At the r²SCAN+rVV10 with HSE06 band edges level, the InGaN2(100) [wurtzite (11-20)]/orthorhombic perovskite BaTiO3(010) heterointerface, lattice match 3 shows a valence band offset ΔEv (positive if lower in the substrate) of 1.86 eV and a conduction band offset ΔEc (positive if lower in the substrate) of -0.0563 eV.
At the r²SCAN+rVV10 with HSE06 band edges level, the NaAlF4(010)/InP(110) heterointerface shows a valence band offset ΔEv (positive if lower in the substrate) of -4.26 eV and a conduction band offset ΔEc (positive if lower in the substrate) of 3.65 eV.
According to r²SCAN+rVV10 with HSE06 band edges, the cubic LaAlO3(110)/RbIO3(11-20) heterointerface, lattice match 2 has a valence band offset ΔEv (positive if lower in the substrate) of 0.367 eV and a conduction band offset ΔEc (positive if lower in the substrate) of 1.65 eV.
At the r²SCAN+rVV10 with HSE06 band edges level, the InGa3N4(010) [wurtzite (11-20)]/Ca3Ti2O7(100) heterointerface shows a valence band offset ΔEv (positive if lower in the substrate) of 2.40 eV and a conduction band offset ΔEc (positive if lower in the substrate) of 0.557 eV.
According to r²SCAN+rVV10 with HSE06 band edges, the SrMoO4(001)/Si(100) heterointerface has a valence band offset ΔEv (positive if lower in the substrate) of -3.63 eV and a conduction band offset ΔEc (positive if lower in the substrate) of 0.439 eV.
According to r²SCAN+rVV10 with HSE06 band edges, the Th3Sb4(110)/Si(110) heterointerface has a valence band offset ΔEv (positive if lower in the substrate) of 0.244 eV and a conduction band offset ΔEc (positive if lower in the substrate) of -0.736 eV.
At the r²SCAN+rVV10 with HSE06 band edges level, the AgAlSe2(101)/ZnTe(110) heterointerface shows a valence band offset ΔEv (positive if lower in the substrate) of -0.841 eV and a conduction band offset ΔEc (positive if lower in the substrate) of -0.562 eV.
At the r²SCAN+rVV10 with HSE06 band edges level, the ScAlO3(001)/PbS(110) heterointerface shows a valence band offset ΔEv (positive if lower in the substrate) of -2.56 eV and a conduction band offset ΔEc (positive if lower in the substrate) of 3.53 eV.
According to r²SCAN+rVV10 with HSE06 band edges, the Ca3WO6(001)/orthorhombic perovskite BaTiO3(100) heterointerface has a valence band offset ΔEv (positive if lower in the substrate) of -0.429 eV and a conduction band offset ΔEc (positive if lower in the substrate) of 0.676 eV.
According to r²SCAN+rVV10 with HSE06 band edges, the SrTiO3(100)/Sr2TiO4(001) heterointerface has a valence band offset ΔEv (positive if lower in the substrate) of 0.320 eV and a conduction band offset ΔEc (positive if lower in the substrate) of 0.121 eV.
At the r²SCAN+rVV10 with HSE06 band edges level, the AlInP2(100) [zincblende (110)]/cubic SrZrO3(100) heterointerface, lattice match 3 shows a valence band offset ΔEv (positive if lower in the substrate) of 2.00 eV and a conduction band offset ΔEc (positive if lower in the substrate) of -0.666 eV.
According to r²SCAN+rVV10 with HSE06 band edges, the AgScSe2(10-10)/MoSe2(0001) heterointerface has a valence band offset ΔEv (positive if lower in the substrate) of -0.365 eV and a conduction band offset ΔEc (positive if lower in the substrate) of -0.416 eV.
According to r²SCAN+rVV10 with HSE06 band edges, the Xe(110)/Sr3SiO5(110) heterointerface has a valence band offset ΔEv (positive if lower in the substrate) of -3.20 eV and a conduction band offset ΔEc (positive if lower in the substrate) of -1.84 eV.
At the r²SCAN+rVV10 with HSE06 band edges level, the In2O3(100)/MgSiN2(010) heterointerface shows a valence band offset ΔEv (positive if lower in the substrate) of -1.77 eV and a conduction band offset ΔEc (positive if lower in the substrate) of -4.75 eV.
At the r²SCAN+rVV10 with HSE06 band edges level, the BaTe(100)/Si(110) heterointerface, lattice match 2 shows a valence band offset ΔEv (positive if lower in the substrate) of -1.21 eV and a conduction band offset ΔEc (positive if lower in the substrate) of -0.280 eV.
At the r²SCAN+rVV10 with HSE06 band edges level, the Cu3TaSe4(110)/InP(110) heterointerface shows a valence band offset ΔEv (positive if lower in the substrate) of 0.186 eV and a conduction band offset ΔEc (positive if lower in the substrate) of 1.20 eV.
According to r²SCAN+rVV10 with HSE06 band edges, Fm-3m SrF2(111) on P42/nmc HfO2(101) has a valence band offset ΔEv (positive if lower in the substrate) of -2.36 eV and a conduction band offset ΔEc (positive if lower in the substrate) of 0.405 eV.
At the r²SCAN+rVV10 with HSE06 band edges level, the SrAgP(10-14)/SrBi2O4(100) heterointerface shows a valence band offset ΔEv (positive if lower in the substrate) of 2.98 eV and a conduction band offset ΔEc (positive if lower in the substrate) of 0.394 eV.
At the r²SCAN+rVV10 with HSE06 band edges level, the BaTe(100)/CaCrO4(101) heterointerface shows a valence band offset ΔEv (positive if lower in the substrate) of 3.35 eV and a conduction band offset ΔEc (positive if lower in the substrate) of 1.83 eV.
At the r²SCAN+rVV10 with HSE06 band edges level, the PbCl2(001)/In6S7(001) heterointerface shows a valence band offset ΔEv (positive if lower in the substrate) of -2.11 eV and a conduction band offset ΔEc (positive if lower in the substrate) of 1.45 eV.
At the r²SCAN+rVV10 with HSE06 band edges level, the AlInP2(112) [zincblende (110)]/ZrSe2(0001) heterointerface shows a valence band offset ΔEv (positive if lower in the substrate) of 0.0215 eV and a conduction band offset ΔEc (positive if lower in the substrate) of 1.36 eV.
According to r²SCAN+rVV10 with HSE06 band edges, R-3 MgTiO3(01-12) on C2/c Nb2O5(100) has a valence band offset ΔEv (positive if lower in the substrate) of -0.466 eV and a conduction band offset ΔEc (positive if lower in the substrate) of 0.694 eV.
According to r²SCAN+rVV10 with HSE06 band edges, the HfGeO4(001)/LiCl(100) heterointerface has a valence band offset ΔEv (positive if lower in the substrate) of -0.352 eV and a conduction band offset ΔEc (positive if lower in the substrate) of -2.00 eV.
According to r²SCAN+rVV10 with HSE06 band edges, P42/nmc Zn3P2(100) on Fd-3m Si(110), fit 3 has a valence band offset ΔEv (positive if lower in the substrate) of 0.00927 eV and a conduction band offset ΔEc (positive if lower in the substrate) of 0.0649 eV.